Computed values

trirutile-type lithium hexafluoromolybdate(IV)
functional: r2SCAN+U+rVV10
remark: the magnetic order is undecided
net magnetic moment μ: 0.22 μ_B/atom

Tl2Nb3Br9 (space group C2/m)
functional: HSEsol
net magnetic moment μ: 0.00 μ_B/atom

PtSi2O6 (space group I4/mmm)
functional: r2SCAN
remark: the magnetic order is undecided
net magnetic moment μ: 0.00 μ_B/atom

SrScZrN3 (space group I4mm)
functional: r2SCAN
net magnetic moment μ: 0.00 μ_B/atom

Co2Cs2O5 (space group Cmcm)
functional: r2SCAN
net magnetic moment μ: 0.00 μ_B/atom

MoZnN2 (space group P-6m2)
functional: r2SCAN
net magnetic moment μ: 0.00 μ_B/atom

TiCr2AlN4 (space group R-3m)
functional: r2SCAN
net magnetic moment μ: 0.00 μ_B/atom

TcMoBr7 (space group P1)
functional: r2SCAN+rVV10
net magnetic moment μ: 0.00 μ_B/atom